Simulation summary

Q³ α-cristobalite SiO2(101) surface (4.9 SiOH nm⁻²), band of the bend of OH bonded to Si (mixed with the Si-O stretch of OH bonded to Si; one mode per cell) at the reacting site after the step O-MoCl4* + N2H4 → O-MoCl3(NHNH2)* + HCl (earlier: MoCl5 binds at O-H and loses Cl as HCl), A_cell = 1.6 nm²
functional: r2SCAN+rVV10
remark: such values missed their lab check in r2SCAN+rVV10; the product may have lower forms
harmonic frequency: 883 1/cm